Calculations on ordered Hf0.5Zr0.25Ti0.25O2 (Pmm2, #25) with GGA-PBEsol yield a calculated VBM–CBM gap of 2.7 eV.
Calculations on tetragonal Ruddlesden-Popper Sr3Hf2O7 with GGA-PBEsol yield a calculated VBM–CBM gap of 3.6 eV.
With DFT-LDA, we obtain for cubic SrTiO3 (Pm-3m) (-3% biaxial strain in the (111) plane, other dimensions held) a calculated VBM–CBM gap of 1.9 eV. Measurements on unstrained SrTiO3 (Pm-3m) find a band gap of 3.22 eV.
Calculations on ordered Mo0.25W0.75 (Fm-3m, #225) (+2% biaxial strain in the (001) plane) with GGA-PBEsol yield a calculated VBM–CBM gap of 0.0 eV.
Calculations on a nanosheet of ZrPtS2Se2 (+0.75% uniaxial strain in its plane, at right angles to a shortest lattice vector) with TPSS yield a calculated VBM–CBM gap of 0.7 eV.
Calculations on Hg7S6Se (Imm2, #44) with GGA-PBEsol yield a calculated VBM–CBM gap of 0.0 eV.
Calculations on Ga4Te2SeS (P3m1) (-2.4% biaxial strain in the (0001) plane) with PBEsol0 yield a calculated VBM–CBM gap of 1.6 eV.
Calculations on Li2NaAs (Fm-3m, #225) with PBEsol0 yield a calculated VBM–CBM gap of 2.5 eV.